K2RbOI (P4/mmm) by r2SCAN+rVV10 -> mean Bader charge on rubidium atoms 0.77 e, mean Bader charge on potassium atoms 0.79 e, mean Bader charge on oxygen atoms -1.52 e, mean Bader charge on iodine atoms -0.82 e
SrLa4Al4TiO15 (Cmmm) by r²SCAN -> mean Bader charge on strontium atoms 1.62 e, mean Bader charge on lanthanum atoms 2.16 e, mean Bader charge on aluminum atoms 2.59 e, mean Bader charge on titanium atoms 2.33 e, mean Bader charge on oxygen atoms -1.53 e
TiY4O4Se4 (C2/m) by r²SCAN -> mean Bader charge on yttrium atoms 2.13 e, mean Bader charge on titanium atoms 1.97 e, mean Bader charge on oxygen atoms -1.39 e, mean Bader charge on selenium atoms -1.24 e
GaPSe2S2 (C2) by r2SCAN+rVV10 -> mean Bader charge on gallium atoms 1.17 e, mean Bader charge on phosphorus atoms 1.02 e, mean Bader charge on selenium atoms -0.38 e, mean Bader charge on sulfur atoms -0.71 e
Cu4BaGe2 (Cmmm) by r²SCAN -> mean Bader charge on barium atoms 1.29 e, mean Bader charge on copper atoms -0.06 e, mean Bader charge on germanium atoms -0.52 e
C6H5Cu2N5 (P21/c) by r2SCAN+rVV10 -> mean Bader charge on copper atoms 0.75 e, mean Bader charge on carbon atoms 0.68 e, mean Bader charge on nitrogen atoms -1.36 e, mean Bader charge on hydrogen atoms 0.25 e
ZnC (P-3m1) by r2SCAN+rVV10 -> mean Bader charge on zinc atoms 0.01 e, mean Bader charge on carbon atoms -0.01 e
Os2Pu (Fd-3m) by r²SCAN -> mean Bader charge on plutonium atoms 1.32 e, mean Bader charge on osmium atoms -0.66 e
Mn2TlCs3Br8 (P-3m1) by r2SCAN+U+rVV10 -> mean Bader charge on cesium atoms 0.88 e, mean Bader charge on thallium atoms 0.66 e, mean Bader charge on manganese atoms 1.30 e, mean Bader charge on bromine atoms -0.73 e
Sn2Cu2Pr (P4/nmm) by r²SCAN -> mean Bader charge on praseodymium atoms 1.52 e, mean Bader charge on copper atoms -0.43 e, mean Bader charge on tin atoms -0.33 e
Nb3SeS3 (P63/m) by r²SCAN -> mean Bader charge on niobium atoms 1.38 e, mean Bader charge on selenium atoms -1.11 e, mean Bader charge on sulfur atoms -1.02 e
ordered Mg7In0.5Al0.5 (P4/mmm) by r²SCAN -> mean Bader charge on magnesium atoms 0.53 e, mean Bader charge on indium atoms -3.40 e, mean Bader charge on aluminum atoms -3.96 e
Cs2PdIrO6 (P-3m1) by r²SCAN -> mean Bader charge on cesium atoms 0.91 e, mean Bader charge on palladium atoms 1.40 e, mean Bader charge on iridium atoms 2.16 e, mean Bader charge on oxygen atoms -0.90 e
PbAg6Cl8 (R-3) by r²SCAN -> mean Bader charge on silver atoms 0.59 e, mean Bader charge on lead atoms 1.37 e, mean Bader charge on chlorine atoms -0.61 e
Cu3Ni4Mn (P2/c) by r²SCAN -> mean Bader charge on manganese atoms 0.69 e, mean Bader charge on nickel atoms -0.12 e, mean Bader charge on copper atoms -0.07 e
Ag2NiLa (Cmcm) by r²SCAN -> mean Bader charge on lanthanum atoms 1.45 e, mean Bader charge on nickel atoms -0.39 e, mean Bader charge on silver atoms -0.53 e
Mg3In3Ga2 (C2/m) by r²SCAN -> mean Bader charge on magnesium atoms 1.43 e, mean Bader charge on indium atoms -0.99 e, mean Bader charge on gallium atoms -0.66 e
ZnAu3Mg (P21/m) by r²SCAN -> mean Bader charge on magnesium atoms 1.64 e, mean Bader charge on gold atoms -0.72 e, mean Bader charge on zinc atoms 0.52 e
In2O3 (P63/mmc) by r²SCAN -> mean Bader charge on indium atoms 1.94 e, mean Bader charge on oxygen atoms -1.30 e
Sc2Ni3Ga (P63/mmc) by r²SCAN -> mean Bader charge on scandium atoms 1.50 e, mean Bader charge on nickel atoms -0.85 e, mean Bader charge on gallium atoms -0.44 e
Pt3ScY2Si4 (P-4m2) by r²SCAN -> mean Bader charge on yttrium atoms 1.78 e, mean Bader charge on scandium atoms 1.54 e, mean Bader charge on platinum atoms -2.12 e, mean Bader charge on silicon atoms 0.31 e
LaAg12 (I4/mmm) by r²SCAN -> mean Bader charge on lanthanum atoms 1.64 e, mean Bader charge on silver atoms -0.14 e
FeNi14Ir (Amm2) by r²SCAN -> mean Bader charge on iron atoms 0.59 e, mean Bader charge on nickel atoms 0.01 e, mean Bader charge on iridium atoms -0.69 e
RuHfSi (P-62m) by r²SCAN -> mean Bader charge on hafnium atoms 1.68 e, mean Bader charge on ruthenium atoms -0.99 e, mean Bader charge on silicon atoms -0.70 e